At the DFT (LDA) level, TaNbAu3 (space group Cmcm) (remark: doubtful: it includes the strain energy of another functional's geometry) shows a mixing energy relative to Nb2Au3 and Ta2Au3 in the I4/mmm structure of -3.603 meV per atom.